| Crystal | System | Functional | Remark | ΔH(298 K) of reaction [eV] |
|---|---|---|---|---|
| reaction Mo(PF3)6(g) + 12 (CH3)3CNH2(g) → Mo(s) + 12 CH3C(CH2)CH3(g) + 6 N2(g) + 6 PH3(g) + 18 HF(g) | - | ωB97M-V with measured sublimation enthalpies | this method missed its lab check | 25.92 |
| reaction TiBr4(g) + 5/2 [AlCl3]2(g) + 7/2 H2(g) → TiAl(s) + 4 AlBrCl2(g) + 7 HCl(g) | - | ωB97M(2) with measured sublimation enthalpies and rev-vdW-DF2's formation energy of the solid | the same calculation in ωB97M-V missed its lab check | 9.89 |
| reaction MoO2Cl2(g) + 5 SiH3CH3(g) → MoSi2(s) + SiCl2(g) + 2 SiO(g) + 15/2 H2(g) + 5 CH3(g) | - | CCSD(T) with measured sublimation enthalpies and rev-vdW-DF2's formation energy of the solid | - | 10.23 |
| reaction Ni(CH2CHCH2)Cp(g) + SiH4(g) → NiSi(s) + CpH(g) + CH3CHCH2(g) + H2(g) | - | CCSD(T) with measured sublimation enthalpies and rev-vdW-DF2's formation energy of the solid | - | -1.79 |
| reaction Ru(cymene)(tmm)(g) + 38 O3(g) → Ru(s) + 14 CO2(g) + 38 O2(g) + 10 H2O(g) | cymene: p-cymene, tmm: trimethylenemethane | ωB97M-V with measured sublimation enthalpies | this method missed its lab check | -154.45 |
| reaction Ir(C2H4)2Cp(g) + 19/2 H2(g) → Ir(s) + C2H4(g) + 7 CH4(g) | - | CCSD(T) with measured sublimation enthalpies | - | -7.16 |
| reaction Nb(CH3)3Cl2(g) + 37/4 SiH2Cl2(g) → NbSi2(s) + 17/4 SiCl4(g) + 3 SiH3CH3(g) + 3 H2(g) + 7/2 HCl(g) | - | CCSD(T) with measured sublimation enthalpies and rev-vdW-DF2's formation energy of the solid | - | -2.13 |
| reaction 2 TaI5(g) + 11 [Al(CH3)2Cl]2(g) → Ta2Al(s) + 10 Al(CH3)2I(g) + 11 Al(CH3)Cl2(g) + 13 CH3(g) | - | ωB97M(2) with measured sublimation enthalpies and rev-vdW-DF2's formation energy of the solid | the same calculation in ωB97M-V missed its lab check | 33.99 |
| reaction Ir(EtCp)(cod)(g) + SiCl4(g) + 9/2 H2(g) → IrSi(s) + cyclo[C(CHCH3)CHCHCHCH](g) + 2 C2H4(g) + C2H2(g) + 2 CH4(g) + 4 HCl(g) | cod: 1,5-cyclooctadiene | ωB97M-V with measured sublimation enthalpies and rev-vdW-DF2's formation energy of the solid | this method missed its lab check | 3.98 |
| reaction 2 Co(CH2CHCH2)(CO)3(g) + 9 AlH3(N(CH3)3)(g) → Co2Al9(s) + 9 N(CH3)3(g) + 2 CH3CHCH2(g) + 6 CO(g) + 25/2 H2(g) | - | ωB97M-V with measured sublimation enthalpies and rev-vdW-DF2's formation energy of the solid | this method missed its lab check | -2.95 |
| reaction Ir(EtCp)(cod)(g) + AlCl3(g) + 6 H2(g) → IrAl(s) + 15/2 C2H4(g) + 3 HCl(g) | cod: 1,5-cyclooctadiene | CCSD(T) with measured sublimation enthalpies and rev-vdW-DF2's formation energy of the solid | - | 3.90 |
| reaction 3 Rh(acac)3(g) + 4 SiH4(g) → Rh3Si4(s) + 9 CH3CCH(g) + 9 CH2CO(g) + 7/2 H2(g) + 9 H2O(g) | acac: acetylacetonate | ωB97M-V with measured sublimation enthalpies and rev-vdW-DF2's formation energy of the solid | this method missed its lab check | 17.78 |